{"formula": "CoCu3C6N6", "sg": "P-31m, #162", "case": "keeping the CoAg3C6N6 lattice", "xc": "HSE06", "calculated band gap [eV]": 3.89}
{"formula": "Mo2WCo5Ni4", "sg": "Pmm2, #25", "case": "pressure: 6 GPa", "xc": "SevenNet-0 (machine-learned potential)", "volume [Å³/atom]": 11.5}